Simulation summary

Within LAK on r²SCAN geometries, an O atom (bonded to 1 In and 2 Ga; 3.03 Å from the defect) at an O vacancy holding one H (charge -1; as H on metal; the missing O was bonded to 1 In and 2 Ga; nearest metals Ga at 1.6 Å, Ga at 1.8 Å, In at 2.3 Å, Zn at 3.2 Å and Zn at 3.2 Å) in low-density amorphous InGaZnO₄ (4.75 g/cm³) (remark: such values missed their lab check; a learned potential made the glass; metals trap two of the electrons, and in HSE06 such forms are almost never as stable as charge +1) is found to have a quadrupole coupling C_Q of ¹⁷O of 3.35 MHz.